DFT results

formula; space group; method; remark; formation energy [eV/atom]; observed
Co2PtNi3Si6; Pm, No. 6; r²SCAN; doubtful: it includes the strain energy of another functional's geometry; -0.4; -
Ga2AlAsN2; Pm; PBEsol; -; -0.4; -
Ba2SrZrTi2O9; P-3m1, No. 164; MACE-MPA-0+D3(BJ) (machine-learned potential); -; -3.4; -
Sn2GeSi5; P1; PBE; -; 0.1; -
MgHgZnTe3; P3m1, No. 156; PBE; doubtful: it includes the strain energy of another functional's geometry; -0.5; -
HfTi3AuZn; Cm, No. 8; optB88-vdW; doubtful: it includes the strain energy of another functional's geometry; -0.3; -
K3Sb; P63/mmc; PBEsol; -; -0.4; formation enthalpy -45 kcal/mol (Na3Bi type, 298 K)
Sc5InN6; Cmmm, No. 65; PET-MAD-S 1.6 (machine-learned potential); -; -1.8; -